First-principles data

Task: estimate the r2SCAN result for a (111)-oriented stannite-type copper zinc tin selenide surface.
Answer: surface energy 0.46 J/m²

Task: estimate the r2SCAN result for the cadmium zinc oxide Cd2ZnO3 (Imm2).
Answer: density 6.40 g/cm³, energy above competing phases 77 meV/atom and cohesive energy 3.33 eV/atom

Task: estimate the revTPSS result for the Mg-Ni compound Mg4Ni (I4/m).
Answer: formation energy -0.02 eV per atom

Task: estimate the HSEsol result for Cu8In4Al4Te15Se (P1).
Answer: theoretical band gap 1.51 eV

Q: What does r2SCAN give for the cerium copper germanide CeCuGe (P6_3/mmc)?
A: The density is 7.22 g/cm³, the energy above competing phases is -65 meV/atom, the cohesive energy is 4.61 eV/atom and the states at Fermi level is 0.29 per eV per atom.

Q: What does r2SCAN give for a dilute Bi impurity in titanium germanide TiGe (Pnma)?
A: The heat of solution of Bi is 2.50 eV, the heat of solution of Bi at saturation is 2.50 eV and the change of volume by one atom of Bi is 13.2 Å³.

Q: What does a learned potential (on structures that it relaxed and DFT didn't) give for SrVO3Cl (Pnma) (ion: Cu, by: interstitial, directions: 1)?
A: The migration barrier for interstitial Cu along the easiest path, by a learned potential is 0.274 eV.

Q: What does r2SCAN+rVV10 give for interstitial H in BaPt (P63/mmc)?
A: The binding energy of one added H atom is 0.19 eV, the volume that one added H atom takes up is 7.7 Å³ and the change of the cell's net moment with one H atom added is 0.00 μB.

Task: estimate the r2SCAN result for Sr5Ga6O14 (P21/c).
Answer: electronic permittivity by r2SCAN 3.26

Q: What does r2SCAN+rVV10 give for the Na-Ag-Al compound NaAg8Al4 (I4/mmm)?
A: The magnetic moment is 0.00 μB per atom.

Q: What does r2SCAN+rVV10 give for a (110) slab of potassium beryllium tin telluride K2BeSnTe4 (I-42m)?
A: The ionization energy is 3.24 eV.

Task: estimate the r2SCAN result for SrMg9Ag2 (I41/amd).
Answer: formation energy -0.12 eV per atom